Simulation summary

With HSE06 + spin-orbit coupling, we obtain for holes in KCdN3O6 (R3) a S (300 K, doping 1e+18 cm⁻³) of 716 μV K⁻¹, a S (300 K, doping 1e+19 cm⁻³) of 517 μV K⁻¹, a S (300 K, doping 1e+20 cm⁻³) of 319 μV K⁻¹ and a S (300 K, doping 1e+21 cm⁻³) of 122 μV K⁻¹.
Calculations on holes in Ag2SrGeS4 (I222) with HSE06 + spin-orbit coupling yield a S (300 K, doping 1e+18 cm⁻³) of 392 μV K⁻¹, a S (300 K, doping 1e+19 cm⁻³) of 203 μV K⁻¹ and a S (300 K, doping 1e+20 cm⁻³) of 64 μV K⁻¹.
With r2SCAN + spin-orbit coupling, we obtain for holes in sulvanite copper niobium sulfide a S (300 K, doping 1e+18 cm⁻³) of 568 μV K⁻¹, a S (300 K, doping 1e+19 cm⁻³) of 374 μV K⁻¹, a S (300 K, doping 1e+20 cm⁻³) of 205 μV K⁻¹ and a S (300 K, doping 1e+21 cm⁻³) of 78 μV K⁻¹.
With HSE06 + spin-orbit coupling, we obtain for electrons in Sr3Li4Sb4 (Immm) a S (300 K, doping 1e+18 cm⁻³) of -20 μV K⁻¹, a S (300 K, doping 1e+19 cm⁻³) of -24 μV K⁻¹, a S (300 K, doping 1e+20 cm⁻³) of -46 μV K⁻¹ and a S (300 K, doping 1e+21 cm⁻³) of -13 μV K⁻¹.
Calculations on electrons in aluminium sulfide (Al2S3) (R-3c) with HSE06 + spin-orbit coupling yield a S (300 K, doping 1e+18 cm⁻³) of -455 μV K⁻¹, a S (300 K, doping 1e+19 cm⁻³) of -261 μV K⁻¹, a S (300 K, doping 1e+20 cm⁻³) of -97 μV K⁻¹ and a S (300 K, doping 1e+21 cm⁻³) of -36 μV K⁻¹.
With HSE06 + spin-orbit coupling, we obtain for electrons in ZrGeSe3S (Cmc21) a S (300 K, doping 1e+18 cm⁻³) of -520 μV K⁻¹, a S (300 K, doping 1e+19 cm⁻³) of -325 μV K⁻¹, a S (300 K, doping 1e+20 cm⁻³) of -160 μV K⁻¹ and a S (300 K, doping 1e+21 cm⁻³) of -48 μV K⁻¹.
With HSE06 + spin-orbit coupling, we obtain for electrons in GaAgSeS (Cc) a S (300 K, doping 1e+18 cm⁻³) of -258 μV K⁻¹, a S (300 K, doping 1e+19 cm⁻³) of -96 μV K⁻¹ and a S (300 K, doping 1e+20 cm⁻³) of -26 μV K⁻¹.
With r2SCAN + spin-orbit coupling, we obtain for holes in ordered SrHf0.25Ti0.75O3 (Cmmm) a S (300 K, doping 1e+18 cm⁻³) of 722 μV K⁻¹, a S (300 K, doping 1e+19 cm⁻³) of 524 μV K⁻¹, a S (300 K, doping 1e+20 cm⁻³) of 328 μV K⁻¹ and a S (300 K, doping 1e+21 cm⁻³) of 149 μV K⁻¹.
With HSE06 + spin-orbit coupling, we obtain for electrons in SnAg2Te2S (Cmc2_1) a S (300 K, doping 1e+18 cm⁻³) of -218 μV K⁻¹, a S (300 K, doping 1e+19 cm⁻³) of -74 μV K⁻¹ and a S (300 K, doping 1e+20 cm⁻³) of -39 μV K⁻¹.
With r2SCAN + spin-orbit coupling, we obtain for electrons in alpha-GaPO4 (P3121) a S (300 K, doping 1e+18 cm⁻³) of -404 μV K⁻¹, a S (300 K, doping 1e+19 cm⁻³) of -214 μV K⁻¹ and a S (300 K, doping 1e+20 cm⁻³) of -69 μV K⁻¹.
With r2SCAN + spin-orbit coupling, we obtain for electrons in CsAgN2O6 (C2/m) a S (300 K, doping 1e+18 cm⁻³) of -710 μV K⁻¹, a S (300 K, doping 1e+19 cm⁻³) of -512 μV K⁻¹, a S (300 K, doping 1e+20 cm⁻³) of -314 μV K⁻¹ and a S (300 K, doping 1e+21 cm⁻³) of -122 μV K⁻¹.
With HSE06 + spin-orbit coupling, we obtain for electrons in AuAg5F6 (C2/m) a S (300 K, doping 1e+18 cm⁻³) of -517 μV K⁻¹, a S (300 K, doping 1e+19 cm⁻³) of -320 μV K⁻¹, a S (300 K, doping 1e+20 cm⁻³) of -140 μV K⁻¹ and a S (300 K, doping 1e+21 cm⁻³) of -32 μV K⁻¹.
With r2SCAN + spin-orbit coupling, we obtain for holes in CaWO4 (I41/a) a S (300 K, doping 1e+18 cm⁻³) of 700 μV K⁻¹, a S (300 K, doping 1e+19 cm⁻³) of 502 μV K⁻¹, a S (300 K, doping 1e+20 cm⁻³) of 313 μV K⁻¹ and a S (300 K, doping 1e+21 cm⁻³) of 159 μV K⁻¹.
Calculations on holes in aluminum thiophosphate (AlPS4) (P-42c) with r2SCAN + spin-orbit coupling yield a S (300 K, doping 1e+18 cm⁻³) of 554 μV K⁻¹, a S (300 K, doping 1e+19 cm⁻³) of 359 μV K⁻¹, a S (300 K, doping 1e+20 cm⁻³) of 187 μV K⁻¹ and a S (300 K, doping 1e+21 cm⁻³) of 87 μV K⁻¹.
With HSE06 + spin-orbit coupling, we obtain for holes in BiBaO2Cl (Cmcm) a S (300 K, doping 1e+18 cm⁻³) of 675 μV K⁻¹, a S (300 K, doping 1e+19 cm⁻³) of 477 μV K⁻¹, a S (300 K, doping 1e+20 cm⁻³) of 278 μV K⁻¹ and a S (300 K, doping 1e+21 cm⁻³) of 85 μV K⁻¹.
Calculations on electrons in BaSbO2Cl (Cmcm) with HSE06 + spin-orbit coupling yield a S (300 K, doping 1e+18 cm⁻³) of -555 μV K⁻¹, a S (300 K, doping 1e+19 cm⁻³) of -358 μV K⁻¹, a S (300 K, doping 1e+20 cm⁻³) of -174 μV K⁻¹ and a S (300 K, doping 1e+21 cm⁻³) of -35 μV K⁻¹.
Calculations on electrons in Sb2S3 (P-1) with HSE06 + spin-orbit coupling yield a S (300 K, doping 1e+18 cm⁻³) of -459 μV K⁻¹, a S (300 K, doping 1e+19 cm⁻³) of -264 μV K⁻¹, a S (300 K, doping 1e+20 cm⁻³) of -102 μV K⁻¹ and a S (300 K, doping 1e+21 cm⁻³) of -30 μV K⁻¹.
With HSE06 + spin-orbit coupling, we obtain for electrons in Tl2TeCl6 (Fm-3m) a S (300 K, doping 1e+18 cm⁻³) of -552 μV K⁻¹, a S (300 K, doping 1e+19 cm⁻³) of -355 μV K⁻¹, a S (300 K, doping 1e+20 cm⁻³) of -171 μV K⁻¹ and a S (300 K, doping 1e+21 cm⁻³) of -54 μV K⁻¹.
Calculations on holes in Mg4P6ON12 (I-43m) with HSE06 + spin-orbit coupling yield a S (300 K, doping 1e+18 cm⁻³) of 779 μV K⁻¹, a S (300 K, doping 1e+19 cm⁻³) of 581 μV K⁻¹, a S (300 K, doping 1e+20 cm⁻³) of 383 μV K⁻¹ and a S (300 K, doping 1e+21 cm⁻³) of 188 μV K⁻¹.
Calculations on electrons in phenakite-type dilithium molybdate with r2SCAN + spin-orbit coupling (remark: The electrons are so heavy that they may hop rather than move in bands, which the calculation assumes) yield a S (300 K, doping 1e+18 cm⁻³) of -796 μV K⁻¹, a S (300 K, doping 1e+19 cm⁻³) of -598 μV K⁻¹, a S (300 K, doping 1e+20 cm⁻³) of -400 μV K⁻¹ and a S (300 K, doping 1e+21 cm⁻³) of -207 μV K⁻¹.
With HSE06 + spin-orbit coupling, we obtain for holes in Ti4Y2O11 (C2/c) (remark: The holes are so heavy that they may hop rather than move in bands, which the calculation assumes) a S (300 K, doping 1e+18 cm⁻³) of 724 μV K⁻¹, a S (300 K, doping 1e+19 cm⁻³) of 526 μV K⁻¹, a S (300 K, doping 1e+20 cm⁻³) of 328 μV K⁻¹ and a S (300 K, doping 1e+21 cm⁻³) of 140 μV K⁻¹.
Calculations on electrons in La6MgSn2S14 (P3) with r2SCAN + spin-orbit coupling yield a S (300 K, doping 1e+18 cm⁻³) of -663 μV K⁻¹, a S (300 K, doping 1e+19 cm⁻³) of -465 μV K⁻¹, a S (300 K, doping 1e+20 cm⁻³) of -268 μV K⁻¹ and a S (300 K, doping 1e+21 cm⁻³) of -76 μV K⁻¹.
With HSE06 + spin-orbit coupling, we obtain for electrons in Ba3Si4 (P4_2/mnm) a S (300 K, doping 1e+18 cm⁻³) of -427 μV K⁻¹, a S (300 K, doping 1e+19 cm⁻³) of -236 μV K⁻¹, a S (300 K, doping 1e+20 cm⁻³) of -84 μV K⁻¹ and a S (300 K, doping 1e+21 cm⁻³) of -52 μV K⁻¹.
Calculations on electrons in PtK3H5 (P4/mbm) with HSE06 + spin-orbit coupling yield a S (300 K, doping 1e+18 cm⁻³) of -641 μV K⁻¹, a S (300 K, doping 1e+19 cm⁻³) of -443 μV K⁻¹, a S (300 K, doping 1e+20 cm⁻³) of -250 μV K⁻¹ and a S (300 K, doping 1e+21 cm⁻³) of -78 μV K⁻¹.
Calculations on electrons in brannerite-type zinc metavanadate (C2/m) with r2SCAN + spin-orbit coupling yield a S (300 K, doping 1e+18 cm⁻³) of -781 μV K⁻¹, a S (300 K, doping 1e+19 cm⁻³) of -583 μV K⁻¹, a S (300 K, doping 1e+20 cm⁻³) of -385 μV K⁻¹ and a S (300 K, doping 1e+21 cm⁻³) of -194 μV K⁻¹.
Calculations on electrons in GaAl3Sb4 (P-43m) with r2SCAN + spin-orbit coupling (remark: The undoped crystal's own electrons and holes change the coefficient by 10 μV/K or more up to 10¹⁸ per cm³ at 900 K, and the second set's often at heavier doping and lower temperature too. Those values hang on the gap, and on giving electrons and holes the same relaxation time. r2SCAN usually makes a gap too narrow. HSE06 gives these bands a gap of 0.90 eV) yield a S (300 K, doping 1e+18 cm⁻³) of -238 μV K⁻¹, a S (300 K, doping 1e+19 cm⁻³) of -87 μV K⁻¹ and a S (300 K, doping 1e+20 cm⁻³) of -39 μV K⁻¹.
Calculations on electrons in BaLaGaO4 (P212121) with r2SCAN + spin-orbit coupling yield a S (300 K, doping 1e+18 cm⁻³) of -532 μV K⁻¹, a S (300 K, doping 1e+19 cm⁻³) of -342 μV K⁻¹, a S (300 K, doping 1e+20 cm⁻³) of -185 μV K⁻¹ and a S (300 K, doping 1e+21 cm⁻³) of -54 μV K⁻¹.
With r2SCAN + spin-orbit coupling, we obtain for electrons in TcO3F (P21/c) a S (300 K, doping 1e+18 cm⁻³) of -706 μV K⁻¹, a S (300 K, doping 1e+19 cm⁻³) of -508 μV K⁻¹, a S (300 K, doping 1e+20 cm⁻³) of -312 μV K⁻¹ and a S (300 K, doping 1e+21 cm⁻³) of -133 μV K⁻¹.
With HSE06 + spin-orbit coupling, we obtain for holes in Y2TeS2 (Immm) a S (300 K, doping 1e+18 cm⁻³) of 460 μV K⁻¹, a S (300 K, doping 1e+19 cm⁻³) of 273 μV K⁻¹, a S (300 K, doping 1e+20 cm⁻³) of 152 μV K⁻¹ and a S (300 K, doping 1e+21 cm⁻³) of 77 μV K⁻¹.
Calculations on holes in AlKAs2O7 (P-1) with HSE06 + spin-orbit coupling (remark: The holes are so heavy that they may hop rather than move in bands, which the calculation assumes) yield a S (300 K, doping 1e+18 cm⁻³) of 713 μV K⁻¹, a S (300 K, doping 1e+19 cm⁻³) of 515 μV K⁻¹, a S (300 K, doping 1e+20 cm⁻³) of 317 μV K⁻¹ and a S (300 K, doping 1e+21 cm⁻³) of 126 μV K⁻¹.
With HSE06 + spin-orbit coupling, we obtain for holes in LaPdBi (F-43m) a S (300 K, doping 1e+18 cm⁻³) of 331 μV K⁻¹, a S (300 K, doping 1e+19 cm⁻³) of 174 μV K⁻¹ and a S (300 K, doping 1e+20 cm⁻³) of 53 μV K⁻¹.
Calculations on electrons in SrCd2Sb2 (P-3m1) with HSE06 + spin-orbit coupling yield a S (300 K, doping 1e+18 cm⁻³) of -363 μV K⁻¹, a S (300 K, doping 1e+19 cm⁻³) of -179 μV K⁻¹ and a S (300 K, doping 1e+20 cm⁻³) of -40 μV K⁻¹.